Simulation summary

## Ca2Au2AsSb (space group P3m1), (11-20) surface, 4.5 Å film
r2SCAN results
remark: doubtful: it includes the strain energy of another functional's geometry
E<sub>surf</sub>: 0.76 J m-2

## rocksalt RaO, yttrium incorporated on the radium sublattice, 1-in-16 replacement
r2SCAN results
remark: doubtful: the moment doesn't fit the electron count, so bands are partly filled on this k-mesh
M<sub>tot</sub> per cell: 0.773 Bohr magnetons
largest single-site spin moment (m<sub>max</sub>): 0.026 Bohr magnetons

## CuBiSeTe, neutral Se-on-Cu antisite in a sheet, 32-atom cell
r2SCAN results
remark: doubtful: the moment doesn't fit the electron count, so bands are partly filled on this k-mesh
M<sub>tot</sub> per cell: 0.778 Bohr magnetons
largest single-site spin moment (m<sub>max</sub>): 0.100 Bohr magnetons

## Sc2MnNiO6 (space group P21/c)
vdW-DF2 results
remark: not the ground state
calculated widest gap in the density of states around E<sub>F</sub>: 0.469 eV
calculated energy gap between occupied and unoccupied states: 0.469 eV

## Ir<sub>3</sub>Rh<sub>5</sub> intermetallic (space group P4/mmm)
r2SCAN results
DOS within ~0.2 eV of E<sub>F</sub>: 1.063 states/eV per atom

## NpB<sub>2</sub> (neptunium diboride) (space group P6/mmm)
HSE06 results
DOS within ~0.4 eV of E<sub>F</sub>: 0.462 states/eV per atom
largest single-site spin moment (m<sub>max</sub>): 2.761 Bohr magnetons

## Nb2Cu, (001) film, about 9 Å thick, with Cr for the outermost Nb
HSE06 results
calculated band gap: 0.00 eV

## TiIrAl<sub>3</sub> intermetallic (space group Pm-3m), neutral Ir-site vacancy (V<sub>Ir</sub>), 30-atom supercell
PBEsol results
DOS within ~0.4 eV of E<sub>F</sub>: 0.833 states/eV per atom
DOS spin polarization near E<sub>F</sub>: 0.96 %
M<sub>tot</sub> per cell: 0.146 Bohr magnetons
largest single-site spin moment (m<sub>max</sub>): 0.037 Bohr magnetons

## Ir<sub>3</sub>Rh<sub>5</sub>Sn<sub>4</sub> intermetallic (space group Pm)
HSE06 results
formation energy per atom: -0.38 eV per atom

## CsBC<sub>2</sub>F<sub>8</sub> (space group P2<sub>1</sub>/m), substitutional O on the F site (O<sub>F</sub>) (site 2 of 5), 1-in-16 replacement
PBEsol results
M<sub>tot</sub> per cell: 1 Bohr magnetons
largest single-site spin moment (m<sub>max</sub>): 0.290 Bohr magnetons

## Pd<sub>4</sub>Au<sub>4</sub>Ag intermetallic, (100) slab, thickness: approx. 8 Å, indexing: ordered cell
PBEsol results
vacuum work function: 5.22 eV

## SbSeCl (space group P2<sub>1</sub>/m), 2D sheet, 2-layer
rVV10 results
orientationally averaged effective hole mass (harmonic average): 1.294 m_e

## Sr<sub>3</sub>RuSb<sub>2</sub>O<sub>6</sub> (space group P-3m1)
BLYP results
DOS within ~0.4 eV of E<sub>F</sub>: 0.344 states/eV per atom

## InHBr (space group C2/m), (010) surface, 13.1 Å film
HSE06 results
remark: doubtful: it includes the strain energy of another functional's geometry
E<sub>surf</sub>: 0.07 J m-2

## AuAg<sub>8</sub> intermetallic (space group I4/mmm), (1 1 0) surface, slab thickness = 18.2 Å
r2SCAN results
E<sub>surf</sub>: 1.04 J m-2

## MAX-phase Ta<sub>2</sub>GaC, substitutional vanadium on the Ta site, 1-in-16 replacement
r2SCAN+rVV10 results
substitution energy E<sub>sub</sub>: 0.11 eV

## Hf6Zn7 (space group R-3m), (10-11) surface, 8.8 Å film
vdW-DF3-opt2 results
vacuum work function: 3.95 eV

## ordered Cs<sub>2</sub>Rb<sub>0.5</sub>K<sub>0.25</sub>Na<sub>0.25</sub>As (space group Imm2)
PBEsol results
mean separation ⟨d⟩ between sodium and its 3 closest neighbors: 3.317 angstrom

## L12 AuCu3 (space group Pm-3m), Rh substituting for Cu, 4.17% Rh
PBEsol results
DOS within ~0.4 eV of E<sub>F</sub>: 0.316 states/eV per atom

## TiNiAl<sub>6</sub> intermetallic (space group C2/m), (0 1 0) surface, slab thickness = 5.9 Å
LDA results
calculated band gap: 0.00 eV

## Co<sub>2</sub>Pt<sub>2</sub>Ni<sub>3</sub> intermetallic (space group C2/m), (1 0 0) surface, slab thickness = 12.0 Å
BEEF-vdW results
DOS within ~0.2 eV of E<sub>F</sub>: 1.150 states/eV per atom
DOS spin polarization near E<sub>F</sub>: -77.23 %
largest single-site spin moment (m<sub>max</sub>): 1.946 Bohr magnetons

## orthorhombic strontium tin oxide (space group Pnma), substitutional Fe on the Sn site (Fe<sub>Sn</sub>), 1-in-8 replacement
r2SCAN results
cell parameter a: 5.703 angstrom
unit-cell edge length b: 8.018 angstrom
length of lattice vector c: 5.710 angstrom
mean distance between the dopant and its 6 nearest neighbours: 1.967 angstrom
change in cell volume per atom: -1.527 %

## WSnS2Te2 (space group P1)
optPBE-vdW results
DOS within ~0.4 eV of E<sub>F</sub>: 0.390 states/eV per atom

## CuInO<sub>3</sub> (copper indium oxide) (space group R3m), (11-20) surface, slab thickness = 5.1 Å
r2SCAN+D4 results
remark: doubtful: the reference from which the result counts may be unsound
E<sub>surf</sub>: 1.34 J m-2